At the DFT (r2SCAN) level, tetragonal intermetallic Au₅Zn₃ in P4/mmm shows a ΔHf of -0.18 eV/atom.

At the r2SCAN+rVV10 level, monoclinic Cs₃Tl₂NpSe₆ (cesium thallium neptunium selenide) in C2/m shows a N(EF) of 0.43 per eV per atom.

At the DFT (r2SCAN) level, orthorhombic Ca₃Mg₄Ge₄ (calcium magnesium germanide) in Immm shows a R(450 nm) of 62 %, a R(550 nm) of 53 %, a R(633 nm) of 50 % and a R(650 nm) of 49 %.

According to DFT (r2SCAN), rhombohedral TiTaC₂ (titanium tantalum carbide) in R3̄m has a R(450 nm) of 38 %, a R(550 nm) of 31 %, a R(633 nm) of 30 % and a R(650 nm) of 31 %.

According to r2SCAN+rVV10, hexagonal BaCuAs (barium copper arsenide) in P6₃/mmc has a Ba-5d N(EF) per eV per Ba atom of 0.11, a Cu-3d N(EF) per eV per Cu atom of 0.019, an As-4s N(EF) per eV per As atom of 0.00 and an As-4p N(EF) per eV per As atom of 0.050.

According to DFT (r2SCAN), tetragonal Ca₂MgZnN (calcium magnesium zinc nitride) in P4/mmm has a plasma energy ħω_p of 3.21 eV, a r.m.s. Fermi speed of 4.53 ×10⁵ m/s, a figure of merit ρ0λ of 23.6 ×10⁻¹⁶ Ω m², a minimum unscreened plasma frequency of 2.77 eV, a largest principal value of ωp of 3.95 eV and a resistivity–mean free path product along the best axis of 15.5 ×10⁻¹⁶ Ω m².

At the DFT (r2SCAN) level, Ca2Pd2In in Cmmm shows a Ca-3d N(EF) per eV per Ca atom of 0.28, a Pd-4d N(EF) per eV per Pd atom of 0.16, an In-5s N(EF) per eV per In atom of 0.065 and an In-5p N(EF) per eV per In atom of 0.71.

At the DFT (r2SCAN) level, orthorhombic intermetallic La₂Mg₄PtCu in Amm2 shows a modulus of elasticity in shear of 28.3 GPa, an elastic modulus of 72.6 GPa, a Poisson ratio (ν) of 0.28, a calculated density of 5.61 g/cm^3, a bulk modulus B of 55.5 GPa and a universal elastic anisotropy (AU) of 0.92.